DFT results

When Y5Ir4Ni (space group No. 123) is calculated with r²SCAN+rVV10, the E_f is -0.75 eV atom⁻¹.

When FeAg4Pd2Cu2 (space group No. 8) is calculated with PBEsol, the Pd–neighbour distance averaged over the 12 closest atoms is 2.760 angstrom and the Ag–neighbour distance averaged over the 12 closest atoms is 2.767 angstrom.